DFT results

With DFT-PBEsol, we obtain for a free-standing 2D crystal of C (-2% in-plane uniaxial strain perpendicular to the shortest lattice vector) (remark: doubtful: the k-mesh, or the interpolation on it, may be too coarse) an avg. NN distance r_NN of 1.397 Å, a shortest bond length from C to its first coordination sphere of 1.397 Å, a longest C–X distance (X = first-shell neighbor) of 1.416 Å and an in-plane strain perpendicular to the loading direction of 0.457 %.

With DFT-PBEsol, we obtain for InSc3Al2N6 [P3m1] (on the lattice of InGa3Al2N6) an avg. NN distance r_NN of 1.929 Å and an average of the 4 shortest interatomic distances from the Sc site of 1.994 Å.

With DFT (LDA), we obtain for MgO [P42/mnm] (lattice parameters set to ZnO values) an avg. NN distance r_NN of 1.929 Å and an average of the 4 shortest interatomic distances from the Mg site of 1.952 Å.

Calculations on Pb4SSe3 [P4/mmm] (-4.5% uniaxial strain along [001], other dimensions held) with DFT-PBEsol yield an avg. NN distance r_NN of 2.882 Å, a shortest bond length from Pb to its first coordination sphere of 2.840 Å and a longest Pb–X distance (X = first-shell neighbor) of 3.026 Å.

With DFT-PBEsol, we obtain for Na5LiSe6 [Amm2] (lattice parameters set to Na5LiS6 values) an avg. NN distance r_NN of 2.696 Å and a mean radius of the first coordination shell around the selenium site of 2.576 Å.

With DFT-r2SCAN, we obtain for a free-standing 2D crystal of Zr3SSe3Te2 an avg. NN distance r_NN of 2.696 Å, a separation of the outermost nuclei along the surface normal of 3.384 Å, a lattice parameter a of 3.865 Å, a unit-cell edge length b of 20.07 Å and an average of the 6 shortest interatomic distances from the Zr site of 2.750 Å.

Calculations on ordered Zr0.25Ti0.75MoSi2 [C2] (-2.25% [100] uniaxial strain, lateral dimensions fixed) with DFT-PBEsol yield an avg. NN distance r_NN of 2.553 Å, a shortest bond length from Mo to its first coordination sphere of 2.525 Å and a longest Mo–X distance (X = first-shell neighbor) of 2.957 Å.

With DFT-PBEsol, we obtain for Ti3Co3Ge2Si [P-6] (+2% biaxial (0001) strain at constant perpendicular cell length) an avg. NN distance r_NN of 2.429 Å, a shortest bond length from Si to its first coordination sphere of 2.327 Å and a longest Si–X distance (X = first-shell neighbor) of 2.582 Å.

Calculations on ZnTi [Pm-3m] (lattice parameters set to ZnLi values) with DFT-PBEsol yield an avg. NN distance r_NN of 2.625 Å and an average of the 8 shortest interatomic distances from the Ti site of 2.625 Å.

Calculations on a free-standing 2D crystal of TaO2 with DFT-PBE yield an avg. NN distance r_NN of 2.086 Å, a separation of the outermost nuclei along the surface normal of 2.241 Å, a lattice parameter a of 3.048 Å and an average of the 3 shortest interatomic distances from the O site of 2.086 Å.

Calculations on a free-standing 2D crystal of WS2 with DFT-PBEsol yield an avg. NN distance r_NN of 2.400 Å, a separation of the outermost nuclei along the surface normal of 3.137 Å, a lattice parameter a of 3.146 Å and an average of the 3 shortest interatomic distances from the S site of 2.400 Å.

With DFT-PBEsol, we obtain for La3InO [Pm-3m] (lattice parameters set to Pr3InO values) an avg. NN distance r_NN of 2.616 Å and an average of the 2 shortest interatomic distances from the La site of 2.416 Å.

Calculations on a free-standing 2D crystal of Cu2TeS4 with DFT-PBEsol yield an avg. NN distance r_NN of 2.343 Å, a separation of the outermost nuclei along the surface normal of 2.379 Å and a lattice parameter a of 5.843 Å.

Calculations on CdInAlO4 [Imma] (+1.12% shear strain between [001] and [100]) with DFT-PBE yield an avg. NN distance r_NN of 2.023 Å, a shortest bond length from In to its first coordination sphere of 2.164 Å and a longest In–X distance (X = first-shell neighbor) of 2.212 Å.

Calculations on BiSBr [Pnma] (on the lattice of BiSCl) with PBE+D3(BJ) yield an avg. NN distance r_NN of 2.778 Å and an average of the 2 shortest interatomic distances from the Br site of 3.062 Å.

Calculations on a free-standing 2D crystal of As2S3 with DFT-PBEsol yield an avg. NN distance r_NN of 2.371 Å, a separation of the outermost nuclei along the surface normal of 5.464 Å, a lattice parameter a of 3.556 Å, a unit-cell edge length b of 8.999 Å and a mean radius of the first coordination shell around the sulfur site of 2.442 Å.

Calculations on ordered Hg0.4Zn0.6S0.8Se0.2 [Imm2] (shear strain of +3% between the [100] and [010] directions) with DFT-PBEsol yield an avg. NN distance r_NN of 2.388 Å, a shortest bond length from S to its first coordination sphere of 2.337 Å and a longest S–X distance (X = first-shell neighbor) of 2.538 Å.

Calculations on Sn5SiGe6 [P31m] (+2% biaxial strain in the (0001) plane, other dimensions held) with DFT-PBE yield an avg. NN distance r_NN of 2.608 Å, a shortest bond length from Sn to its first coordination sphere of 2.696 Å and a longest Sn–X distance (X = first-shell neighbor) of 2.761 Å.

With DFT-PBEsol, we obtain for α-Si3N4 (-3% biaxial (0001) strain at constant perpendicular cell length) an avg. NN distance r_NN of 1.708 Å, a shortest bond length from Si to its first coordination sphere of 1.700 Å and a longest Si–X distance (X = first-shell neighbor) of 1.730 Å.

Calculations on a free-standing 2D crystal of HgBiSeS2 with DFT-PBEsol yield an avg. NN distance r_NN of 2.422 Å, a separation of the outermost nuclei along the surface normal of 5.845 Å, a lattice parameter a of 5.817 Å, a unit-cell edge length b of 6.474 Å and an average of the 3 shortest interatomic distances from the Bi site of 2.790 Å.

With DFT-PBEsol, we obtain for Ta3Al2C3Si2 [R3m] (+1.5% biaxial (10-10) strain at constant perpendicular cell length) an avg. NN distance r_NN of 2.242 Å, a shortest bond length from C to its first coordination sphere of 2.054 Å and a longest C–X distance (X = first-shell neighbor) of 2.275 Å.

Calculations on TiCl4 [P2/c] (lattice parameters set to ZrCl4 values) with r2SCAN+D3(BJ) yield an avg. NN distance r_NN of 2.267 Å and an average of the 6 shortest interatomic distances from the Ti site of 2.380 Å.

Calculations on ordered Hf0.75Zr0.25O2 [Amm2] (shear strain of +5.4% between the [010] and [100] directions) with DFT-PBE yield an avg. NN distance r_NN of 2.072 Å, a shortest bond length from O to its first coordination sphere of 2.069 Å and a longest O–X distance (X = first-shell neighbor) of 2.079 Å.

With DFT-PBEsol, we obtain for delta-WN [P-6m2] (-1.5% biaxial (11-20) strain at constant perpendicular cell length) an avg. NN distance r_NN of 2.156 Å, a shortest bond length from W to its first coordination sphere of 2.156 Å and a longest W–X distance (X = first-shell neighbor) of 2.164 Å.